First-principles data

At the harmonic transition-state theory on rev-vdW-DF2 level, CH<sub>3</sub>OH* → CH<sub>2</sub>OH* + H* on Rh(211) precovered with 5.6 Cl/nm² (1.07 nm² surface supercell) (remark: this method missed its lab check on clean surfaces' barriers; the barrier may be too high, as the path starts above the reactants' lowest state; any barrier to entering the layer is left out) shows a log10 of the probability of reaction per impinging gas molecule at 300 °C, provided the layer does not block it of -3.3.
At the RPBE on rescaled PBEsol geometries level, the solute W on the (0001) surface of hexagonal ruthenium metal in P6<sub>3</sub>/mmc, hexagonal (W adatom attached to the close-packed A step (square microfacet), one per 8.1 Å of step, unreconstructed vicinal (01-19) surface, alternating A and B steps, mean terrace width 10.5 Å) shows a local magnetic moment on W of 0.0 μB.
At the PBEsol level, the band of the umbrella of CH3 bonded to C (one mode per cell) at the reacting site before the step O-H* + O-Si(nPr)Cl2* → (O)2Si(nPr)Cl* + HCl (earlier: Si(nPr)Cl3 binds at O-H and loses Cl as HCl) on amorphous SiO2 with 4.1 OH per nm² (1.5 nm² cell) (remark: such values missed their lab check in r2SCAN+rVV10; one small patch, and a learned potential made the glass) shows a harmonic vibrational wavenumber ν̃ of 1339 cm^-1.
According to binary-encounter-Bethe (BEB) theory on G0W0 levels//ωB97X-D3(BJ), gaseous BH2(SiH3) (name: (silyl)borane) (remark: not checked against measurements) has an electron-impact TICS at 100 eV of 7.02 Å², an electron-impact TICS at 200 eV of 5.19 Å², an electron-impact TICS at 500 eV of 2.88 Å² and an electron-impact TICS at 1000 eV of 1.71 Å².
At the HSE06 ΔSCF on r²SCAN geometries level, the Si–S complex (Si<sub>C</sub>–S<sub>C</sub>) in 4H-silicon carbide (4H polytype, charge +2, on the C site with 4 Si at 1.89 Å, atom: Si with 4 Si at 2.13 to 2.16 Å, part of the defect) (remark: such values missed their lab check; the frozen core may make Si's shifts 10 to 20% too large) shows a Si 2p core-level binding energy shift relative to the average over Si sites in the perfect crystal of -2.19 eV.
At the optB86b-vdW on r²SCAN geometries level, dissolved Na in tetragonal N<sub>3</sub>Nb<sub>4</sub> in I4/mmm, tetragonal (chemical potentials bounded by the elemental phases or spontaneous vacancy formation, competing compounds not considered) (remark: the same calculation in r2SCAN missed its lab check) shows a Q (V_Nb mechanism, equilibrium, Nb-rich, from the most stable site) of 5.50 eV and a N-rich equilibrium activation enthalpy of diffusion via V_Nb, with its most stable site as the zero of energy of 3.49 eV.
According to DD-r²SCAN, the vacancy–Sc complex (V<sub>N</sub>–Sc<sub>Ga</sub>) in wurtzite gallium(III) nitride (minimum-energy configuration at every charge state) (remark: not checked against measurements) has a lowest principal elastic dipole moment at charge +1 and E<sub>F</sub> = E<sub>v</sub> (positive sign: defect expands the lattice) of -1.1 eV, an elastic dipole tensor, middle principal component, q = +1, E<sub>F</sub> at VBM, positive if the defect expands the lattice of 4.4 eV and a highest principal component of the elastic dipole tensor, P<sub>max</sub> (charge state +1, Fermi level at the valence band maximum, positive for expansion of the host) of 8.4 eV.
At the r2SCAN level, H diffusion along the coincidence interface between Cu (111) and Ti (0001) (4:3 interface supercell, azimuthal rotation 30°, misfit strain of -0.6% and -0.6% taken up by Ti) (remark: this method missed its lab check; an idealized interface; the defect probably lies lower away from the interface) shows a segregation energy relative to the most stable site in bulk Cu (negative = favourable) of -0.71 eV.
At the PBE0-D3(BJ)/SMD//B3LYP-D4 level, the aqueous-phase hydrolysis of the Ti-O linkage by H<sub>3</sub>O⁺ in the Ti(OH)<sub>3</sub>-OTi(OH)<sub>3</sub> cluster representing TiO<sub>2</sub> (hydrolysis in 1 M etchant with 6 extra explicit solvent waters) (remark: this method missed its lab check; includes the metal's uptake of water; the metal may hold too few waters; forms with a further bridge, which can be much lower, were left out) shows a ΔG of the reactant complex vs. separated reactants (25 °C) of -15.9 kJ/mol, an activation free energy ΔG‡ for breaking the Ti-O bond at 25 °C (referenced to infinitely separated reactants) of 34.5 kJ/mol and a Gibbs free energy of the product complex relative to the separated reactants at 25 °C of 21.0 kJ/mol.
According to RPBE at r²SCAN's lattice, the H–Ti complex (H<sub>i</sub>–Ti<sub>Hf</sub>) in o-hafnia in Pca2<sub>1</sub>, orthorhombic (charge -3, C1 symmetry, local vibrational mode: the 3rd highest of 3) has an ω<sub>harm</sub> of 1032 cm^-1.
At the r²SCAN + harmonic transition-state theory level, S<sub>i</sub> migration in cubic trinickel aluminide in Pm-3m, cubic (H<sub>2</sub>S/H<sub>2</sub> atmosphere at 1 bar per gas, treated as a dilute solid solution with no compound precipitation) (remark: not checked against measurements; run without spin, though r2SCAN would give the crystal moments) shows a log10 P (permeability in atoms/m/s, T = 100 °C) of -23.2, a log10 P (permeability in atoms/m/s, T = 400 °C) of -3.9 and a log10 P (permeability in atoms/m/s, T = 800 °C) of 5.2.
According to RPBE ΔSCF on r²SCAN+rVV10 geometries, a C atom (in CH3N; bonded to 3 H and N) of the adsorbed product of the step NMe2* → NMe* + CH3* (earlier: NMe2 is adsorbed alone) on adsorbate-free Cu(111) (adsorbate coverage of 1.14 per nm²) (remark: not checked against measurements; the product may have lower forms) has a core-level C 1s binding-energy shift (relative to C bonded to 3 H and N in gaseous HNMe2, after adding the adsorbate-free surface's work function) of -1.76 eV.